Computed values

Compound; Symmetry; Method; Result
InGa2Sb3; Cc, no. 9; r2SCAN+rVV10; "elastic tensor component C11 97.5 GPa; elastic tensor component C12 32.9 GPa; elastic tensor component C13 26.3 GPa; elastic tensor component C22 98.0 GPa; elastic tensor component C23 26.5 GPa; elastic tensor component C33 103 GPa"
Rb2HPO4·2H2O; P21/c, no. 14; r2SCAN meta-GGA; "elastic tensor component C44 11.8 GPa; elastic tensor component C55 17.9 GPa; elastic tensor component C66 3.9 GPa; elastic tensor component C15 9.5 GPa; elastic tensor component C25 -3.1 GPa; elastic tensor component C35 8.6 GPa"
ThIrSi3; I4mm, no. 107; r2SCAN meta-GGA; "elastic tensor component C11 218 GPa; elastic tensor component C12 109 GPa; elastic tensor component C13 107 GPa; elastic tensor component C33 246 GPa; elastic tensor component C44 68.9 GPa; elastic tensor component C66 73.8 GPa"
Rh4Zn3Al; P4/mmm, no. 123; r2SCAN meta-GGA; "elastic tensor component C11 300 GPa; elastic tensor component C12 154 GPa; elastic tensor component C13 154 GPa; elastic tensor component C33 291 GPa; elastic tensor component C44 117 GPa; elastic tensor component C66 115 GPa"
Ca4ScIn5; P4/mmm, no. 123; r2SCAN meta-GGA; "elastic tensor component C11 56.2 GPa; elastic tensor component C12 35.7 GPa; elastic tensor component C13 36.4 GPa; elastic tensor component C33 54.5 GPa; elastic tensor component C44 42.8 GPa; elastic tensor component C66 43.0 GPa"
K4Zn2SnGe; Amm2, no. 38; r2SCAN meta-GGA; "elastic tensor component C44 3.9 GPa; elastic tensor component C55 19.4 GPa; elastic tensor component C66 6.8 GPa"
Y2FeIrO7; Imma, no. 74; r2SCAN+U; "elastic tensor component C44 74.5 GPa; elastic tensor component C55 69.7 GPa; elastic tensor component C66 99.0 GPa"
Li4SnS4; Pnma, no. 62; r2SCAN meta-GGA; "elastic tensor component C44 15.6 GPa; elastic tensor component C55 17.1 GPa; elastic tensor component C66 12.1 GPa"